Calculated properties

ferroelectric orthorhombic hafnium oxide, Ti dopant on a Hf site neighboring a Zr dopant on a Hf site, charge -2, spin 1, about C1 symmetry, nucleus: Ti with 7 O at 2.15 to 2.40 Å, part of the defect and with the most spin by PBEsol on HSE06 geometries (remark: transition-metal guests' couplings missed their lab check; the electron may be partly the host's own; the orbital term is left out, and may be large) -> ⁴⁷Ti anisotropic hyperfine coupling b (A∥ = a + 2b) -1.85 MHz